Simulation summary

1. HfCp(NMe2)3 adsorbed on TiN(111), with a full layer of O in the places of the next N, coverage 0.68 per nm², intact: r²SCAN+rVV10 (remark: an idealized termination; a bond of the surface opens) shortest bond from adsorbate N to surface Ti 2.04 Å, largest change in Hf-N bond length on adsorption 0.243 Å, largest change in Hf-C bond length on adsorption -0.092 Å, largest change in C-N bond length on adsorption 0.046 Å
2. Ru in Fm-3m, F interstitial at the (111) coherent twin boundary: r2SCAN Bader charge of F (on the lowest site in the fault) -0.70 e, distance from F to its nearest atom (on the lowest site in the fault) 1.973 Å, Bader charge of F (far from the fault) -0.70 e, distance from F to its nearest atom (far from the fault) 1.983 Å, relaxation volume (far from the fault) 13.4 Å³
3. reaction MoH2(EtCp)2* → MoH2(EtCp)* + (EtCp)* on Mo(110): optB88-vdW//rev-vdW-DF2 (remark: this method puts whole depositions too far uphill) reaction energy (each species adsorbed separately) -0.46 eV
4. amorphous HfO2 film surface with an areal OH density of 6.7/nm², (cyclopentadienyl)tris(dimethylamido)hafnium adsorbed on a full inhibitor layer of 3-hexyne (bound by hexyne + H* → C6H11*; 2.5 per nm²), less one molecule per cell,, 1.19 nm² cell: rev-vdW-DF2//r²SCAN+rVV10 (remark: not checked against measurements; one patch of a glass that a learned potential made) molecular adsorption energy (negative if bound) -0.98 eV